Calculations on CNZr<sub>2</sub> (Pmmn, #59) (2 + 2 superlattice) with PET-MAD-S 1.6 (machine-learned potential) yield an average volume per atom of 13 Å³ per atom.

With PET-MAD-S 1.6 (machine-learned potential), we obtain for Au<sub>2</sub>Li (Fd-3m, #227) an average volume per atom of 19 Å³ per atom.

Calculations on BaHgSnSr (P4/mmm, #123) (1 + 1 superlattice) with PBEsol yield an average volume per atom of 33 Å³ per atom.

With PBEsol, we obtain for Zr3Ti3Sn2 (P-6m2) (1 + 1 superlattice) an average volume per atom of 19 Å³ per atom.

With PBEsol, we obtain for PtSnZr<sub>2</sub> (Amm2, #38) (3 + 3 superlattice) an average volume per atom of 21 Å³ per atom.

With PBEsol, we obtain for Li<sub>2</sub>RbSe<sub>2</sub>Tl (P4mm, #99) an average volume per atom of 25 Å³ per atom.

With LDA, we obtain for B<sub>2</sub>In (P6/mmm, #191) an average volume per atom of 11 Å³ per atom.

With r2SCAN, we obtain for In4SbAs2P (Cm) (1 + 1 superlattice) an average volume per atom of 29 Å³ per atom.

Calculations on CuAgAlFeS4 (I-4) (1 + 1 superlattice) with PBEsol (remark: not the ground state) yield an average volume per atom of 19 Å³ per atom.

Calculations on AlGaRe<sub>2</sub>Si<sub>2</sub> (P2<sub>1</sub>/m, #11) (2 + 2 superlattice) with r2SCAN yield an average volume per atom of 14 Å³ per atom.

With PBEsol, we obtain for LaP<sub>4</sub>Sc<sub>3</sub> (Cmmm, #65) an average volume per atom of 20 Å³ per atom.

With r2SCAN, we obtain for Ag<sub>2</sub>AlCo<sub>4</sub>Sn (P4/mmm, #123) (2 + 2 superlattice) (remark: doubtful: it relaxed to a cell whose proportions differ from the given one's by over 8%) an average volume per atom of 14 Å³ per atom.